Computed values

## N dopant at the O site of amorphous Ga-Zn-O with cation ratio Ga:Zn = 1:1, parent site O, CN = 4: Ga 1.91 Å, Zn 1.98 Å, Zn 2.00 Å, Zn 2.02 Å, Fermi level: CBM, references: ½N2, ½O2
HISS results
remark: a learned potential made the glass; not checked against measurements, and a related check on crystals missed; one site in one model
defect formation energy E^f[X^q] for q = +1: 6.06 eV
defect formation energy E^f[X^q] for q = -1: 3.65 eV

## F on O's site in amorphous In-Ga-Zn oxide (In:Ga:Zn = 1:1:2), mean over 3 sites with 2 In + 1 Zn around the defect's anion, Fermi level at the conduction band minimum, against ½F2 and ½O2
HSE06 results
remark: a learned potential made the glass; not checked against measurements
defect formation energy E^f[X^q] for q = +1: -0.69 eV

## COH adsorbed on Mo/N-terminated β-Mo2N(001)
optB88-vdW//rev-vdW-DF2 results
remark: the same calculation in rev-vdW-DF2 missed its lab check
formation energy relative to CH4(g), H2O(g) and H2(g): 1.00 eV

## adsorbed CH3N(CH2)CHCHN(CH3)CH3 on the Ni-terminated (100) surface of δ-Ni2Si (axis convention b < a < c)
RPBE//rev-vdW-DF2 results
remark: the same calculation in rev-vdW-DF2 missed its lab check
formation energy relative to CH4(g), NH3(g) and H2(g): 7.69 eV

## self-trapped holes (a peroxide at charge +2) in amorphous In-Ga-Zn oxide (In:Ga:Zn = 3:2:1), on atoms within a few Å of an O site at the top of the valence band, originally bonded to Zn at 1.90 Å, Ga at 1.90 Å, Zn at 1.97 Å, In at 2.18 Å, Fermi level at the conduction band minimum, against the perfect film
HSE06 results
remark: a learned potential made the glass; not checked against measurements, and a related check on crystals missed; one site in one model
defect formation energy E^f[X^q] for q = +2: 3.03 eV

## Cu(CH3C(O)CHC(CH2)O)(acac) adsorbed on Cu(111), acac: acetylacetonate
rev-vdW-DF2 results
remark: this method missed its lab check
formation energy ΔEf with respect to solid copper and gaseous CH4, H2O and H2: 10.68 eV

## interstitial H atom near the interface of Al0.25Ga0.75N strained in-plane to GaN(0001), 2.7 Å into the GaN from interface 1, the Ga face, (0001), of GaN against Al0.25Ga0.75N, bonded to 1 N at charge +1, bonded to 3 Ga at charge -1, Fermi level at the VBM of GaN, against H2 molecules
r2SCAN results
remark: one site in one model; its depth differs with its charge; not checked against measurements
E^f (q = +1): -0.11 eV

## peroxide defect formed by hole self-trapping (charge state +2) in amorphous In-Ga-Zn-O (In:Ga:Zn = 2:1:2), on atoms within a few Å of an O site at the VBM, initially bonded to Zn (1.98 Å), In (2.13 Å) and In (2.14 Å), EF at the CBM, relative to the pristine film
HSE06 (relaxed in HSE06) results
remark: a learned potential made the glass; not checked against measurements, and a related check on crystals missed; one site in one model
defect formation energy E^f[X^q] for q = +2: 2.24 eV